| Crystal | Space group | System | Method | Remark | Result | measured |
|---|---|---|---|---|---|---|
| Hf2Nb2MoC5 | R-3m | - | MACE-MPA-0 (machine-learned potential) | - | elastic constant C44 205.6 GPa; ν (Hill average) 0.256; longitudinal wave speed cL in a polycrystal 7.339 km/s; transverse elastic wave velocity in the polycrystal 4.204 km/s; θD from elastic constants 612.8 K | - |
| LiPOS | P3m1 | - | PET-OMat-S (machine-learned potential) | - | V/N 13.3 Å³/atom | - |
| bismuth sulphide | - | two-dimensional structure, +6% uniaxial strain along a shortest lattice vector, other dimensions held | PBE+D3 | - | theoretical energy band gap 0.74 eV | - |
| Ti3V2N5 | R-3m | +3% uniaxial strain along [0001] | DFT-PBEsol | doubtful | strain energy 10.15 meV atom⁻¹ | - |
| cassiterite (tin(IV) oxide) | - | - | AM05 | - | theoretical energy band gap 0.30 eV | band gap = 3.6 eV (rutile, single crystal) |
| rocksalt indium(II) selenide | - | - | DFT-PBEsol | - | B0 60 GPa | bulk modulus = 51.2 GPa (rock-salt, high-pressure phase, extrapolated to zero pressure, powder XRD) |
| Cu5FeSe6 | P3m1 | +1.5% biaxial strain in the (0001) plane | PET-OMat-S (machine-learned potential) | - | V/N 20.3 Å³/atom | - |
| Al6PAs5 | Pm | -1.5% biaxial strain in the (001) plane | DFT (r2SCAN) | - | theoretical lowest direct bandgap 1.649 eV | - |
| ordered Mg0.5Zn0.5O | Pmn21 | -1.5% uniaxial strain along [001] | MACE-MPA-0 (machine-learned potential) | - | strain energy 1.042 meV atom⁻¹; uniaxial stress σ (positive in tension) -1.754 GPa | - |
| Mn3SeO6 | R3 | on the lattice of Mn3WO6 | DFT-PBEsol | - | mean nearest-neighbour distance 1.906 Å; average Se-site bond length (6 nearest neighbors) 2.061 Å | - |
| Pb3C2Ge | P3m1 | at 1 GPa | DFT (LDA) | - | electronic DOS in a window of about ±0.4 eV centered on the Fermi energy 0.197 states/eV per atom | - |
| ordered Hf0.5Zr0.5O2 | - | two-dimensional structure, +2% uniaxial strain in its plane, at right angles to a shortest lattice vector, other dimensions held | PW91 | - | E_vac − E_VBM 8.07 eV | - |
| YSc5N6 | P-3m1 | -2.4% biaxial strain in the (0001) plane | DFT-PBE | - | electronic DOS in a window of about ±0.4 eV centered on the Fermi energy 0.043 states/eV per atom | - |
| FeCoNi2 | R-3m | - | DFT-PBEsol | - | electronic DOS in a window of about ±0.2 eV centered on the Fermi energy 1.058 states/eV per atom; ⟨vF⟩ 3.036 10⁵ m/s; spin polarization around the Fermi energy -63.14 %; max. atomic spin moment ms 2.369 μB; isotropically averaged Drude plasma energy 6.172 eV; in-plane Drude plasma frequency 6.535 eV | - |
| Hf3AuZn2 | P-3m1 | +3% uniaxial strain along [0001] | DFT-PBEsol | - | V/N 18.1 Å³/atom | - |
| NbGeSiO6 | P2 | - | DFT-PBEsol | without LO-TO splitting | highest optical phonon frequency at Γ 1048 cm^-1 | - |
| ordered AlP0.5As0.5 | Cm | - | AM05 | doubtful | electron effective mass 0.32 mₑ | - |
| CoPd | Pm-3m | - | DFT-PBEsol | - | electronic DOS in a window of about ±0.2 eV centered on the Fermi energy 1.608 states/eV per atom; ⟨vF⟩ 2.380 10⁵ m/s; spin polarization around the Fermi energy -86.96 %; max. atomic spin moment ms 1.943 μB | CoPd (phase not stated): ordered moment = 1.97 μB (for Co, neutron diffraction) |
| ordered Mg0.5Cd0.5Ge0.5Si0.5O3 | R3 | - | DFT-PBEsol | - | theoretical lowest direct bandgap 3.262 eV | - |
| Pb2SnTiO6 | R3m | - | r²SCAN0 | - | theoretical energy band gap 5.13 eV | - |
| nickel hexathiohypodiphosphate | C2/m | -1% biaxial strain in the (001) plane | DFT (r2SCAN) | doubtful | electron effective mass 1.75 mₑ | - |
| PdNiGe2 | Pmn21 | +3.6% biaxial strain in the (001) plane | SevenNet-0 (machine-learned potential) | - | strain energy 10.55 meV atom⁻¹; average in-plane stress (σxx + σyy)/2 (tensile > 0) 3.136 GPa | - |
| Al3As2Sb | P3m1 | +1.5% uniaxial strain along [0001] | DFT-PBEsol | - | lowest optical phonon frequency at Γ (imaginary shown as negative) 51.54 cm^-1 | - |
| Mo2NbCN2 | P3m1 | - | PET-OMAD-S (machine-learned potential) | - | lowest optical phonon frequency at Γ (imaginary shown as negative) 142.3 cm^-1 | - |
| AgBiOCl2 | Cmcm | - | rev-vdW-DF2 | - | crystal density 6.370 g cm⁻³; mean nearest-neighbour distance 2.476 Å; lattice parameter along the a axis 3.639 Å; lattice parameter b 13.35 Å; lattice parameter c 8.665 Å; average O-site bond length (4 nearest neighbors) 2.380 Å | - |
| Co3Pd3In2Sn2 | Pmm2 | - | revPBE | doubtful: it includes the strain energy of another functional's geometry | ΔEf 0.02 eV per atom | - |
| GaBNAs | P-6m2 | - | r²SCAN+D3(BJ) | - | theoretical lowest direct bandgap 0.885 eV | - |
| ordered W0.5Mo0.5Si2 | Cmme | -1% biaxial strain in the (010) plane | WC | - | electronic DOS in a window of about ±0.4 eV centered on the Fermi energy 0.122 states/eV per atom | - |
| cubic strontium zirconium trioxide | - | at 2.5 GPa | LAK | - | electron effective mass 0.53 mₑ | - |
| ordered CsGeCl1.5Br1.5 | Cm | - | SevenNet-0 (machine-learned potential) | without LO-TO splitting | highest optical phonon frequency at Γ 261 cm^-1 | - |
| ScInN2 | C2/m | -0.75% biaxial strain in the (001) plane | DFT-PBEsol | - | V/N 11.8 Å³/atom | - |
| Hf2ZrVSe8 | P-3m1 | - | PBE+D3(BJ) | - | ΔEf -1.13 eV per atom | - |